Co1 Pt2 Ti3 (#123) / r²SCAN / interband ε2 (3 eV): 16 / interband ε2 (5 eV): 12